Calculated properties

[ωB97M-V//ωB97X-D3(BJ)] gaseous Ge(OH)2, name: dihydroxogermanium: change in the cation's energy on relaxing from the neutral's geometry = -0.53 eV
[ωB97M-V//ωB97X-D3(BJ)] gaseous PH, name: phosphorus monohydride: change in the cation's energy on relaxing from the neutral's geometry = 0.00 eV, change in the anion's energy on relaxing from the neutral's geometry = 0.00 eV